First-principles data

Be migration by the vacancy mechanism in HfB2 (space group P6/mmm) (on Hf's site, paired with a vacancy of Hf) was studied in PBEsol on r2SCAN geometries (remark: the same calculation in r2SCAN missed its lab check; may not be converged with the cell's size), where its diffusion activation energy at constant vacancy concentration equals 4.82 eV.